{"compound": "Sn(101) (I41/amd)/TaRu(110) (P4/mmm)", "method": "r²SCAN+rVV10", "work of separation [J/m²]": 3.03, "shortest distance across [Å]": 2.78, "contact potential [eV]": -0.533}